Computed values

compound; symmetry; method; remark; avg. spin mag. moment per Cr (own + induced) [Bohr magnetons]
CrNiB; C2/m; r2SCAN; With all its spins parallel, the crystal lies 127 meV per spin above this order in r2SCAN, which is far less than in the model. So its spins don't follow the model, and none of these values can be relied on; 2.04